Calculated properties

NiSi2(111) [Fm-3m] deposited on DyH2(111) [Fm-3m]
functional: r2SCAN+rVV10
work of separation (WoS): 2.96 J m⁻²
d_min (film–substrate): 2.89 Å
interfacial contact potential: 1.48 eV

β-(InxGa1−x)2O3 (x = 0.125)/β-AlGaO3 interface, pseudomorphic on β-Al0.25Ga1.75O3(001)
functional: a dielectric-dependent hybrid + SOC
remark: this method failed a lab check: barrier for holes
valence-band edge of β-In0.25Ga1.75O3 above that of β-AlGaO3: 0.0900 eV

Nb2Be (I4/mcm)
functional: r2SCAN
net magnetization: 0.00 μB per atom

PbTiO3/KTaxSb1−xO3 (x = 0.5) interface, pseudomorphic on SrTiO3(001)
functional: a dielectric-dependent hybrid + SOC
valence-band edge of PbTiO3 above that of KTa0.5Sb0.5O3: 1.72 eV
theoretical band gap of PbTiO3: 2.41 eV
theoretical band gap of KTa0.5Sb0.5O3: 5.48 eV

F-43m ZnS(111)A on P41212 TeO2(110)
functional: r2SCAN+rVV10
work of separation (WoS): 0.959 J m⁻²
d_min (film–substrate): 1.90 Å
interface dipole: -0.0591 eV

Hf2N2S(01-11) [P-3m1] deposited on CsGeI3(11-20) [R3m]
functional: r2SCAN+rVV10
work of separation (WoS): 0.257 J m⁻²
d_min (film–substrate): 3.08 Å
interface dipole: 0.529 eV

CaS(100) [Fm-3m]/LiF(100) [Fm-3m] heterointerface
functional: r2SCAN+rVV10 with HSE06 band edges
valence-band edge of CaS above that of LiF: 5.07 eV
conduction-band edge of CaS above that of LiF: -3.38 eV

F-43m GaP(110) on P-4m2 Si3Ge(112) [diamond structure (110)]
functional: r2SCAN+rVV10 with HSE06 band edges
valence-band edge of GaP above that of Si3Ge: -0.635 eV
conduction-band edge of GaP above that of Si3Ge: 0.753 eV

DyH2(111) [Fm-3m] deposited on SiGe(110) [F-43m]
functional: r2SCAN+rVV10
remark: this method failed a lab check: work of separation
work of separation (WoS): 1.94 J m⁻²

CsICl2(0001) [R-3m]/MoTe2(0001) [P63/mmc] heterointerface, fit 2
functional: r2SCAN+rVV10 with HSE06 band edges
valence-band edge of CsICl2 above that of MoTe2: -1.33 eV
conduction-band edge of CsICl2 above that of MoTe2: 0.672 eV

CdBr2(0001) [P63mc] [4H polytype] deposited on La2O2Se(0001) [P-3m1], fit 2
functional: r2SCAN+rVV10
work of separation (WoS): 0.250 J m⁻²
d_min (film–substrate): 3.14 Å
interface dipole: -0.0343 eV

BaNb7O9(001) [P4/mmm] deposited on MgO(100) [Fm-3m]
functional: r2SCAN+rVV10
remark: this method failed a lab check: work of separation
work of separation (WoS): 1.95 J m⁻²